{"compound": "H interstitial in amorphous In-Zn-O (In:Zn = 1:2)", "method": "DD-PBE0", "remark": "a learned potential made the glass; the activation energy is too high, to judge by measurements", "sample-to-sample standard deviation of the long-range migration barrier out of the deepest site, charge state +1 [eV]": 0.15}